mBEEF gives SrPt2Hg3 intermetallic (P6/mmm, No. 191) a density of states within about 0.2 eV of the Fermi level of 0.370 states/eV per atom.